First-principles data

1. ordered PbSe₀.₅Te₀.₅ (Fd3̄m, cubic): GAM energy relative to the Imma ordering -9.782 meV/atom
2. PtS₄Sn (P2/c, monoclinic): GGA-PBEsol energy relative to the Imma ordering -11.98 meV/atom, hole eff. mass (directional harmonic avg.) 0.774 mₑ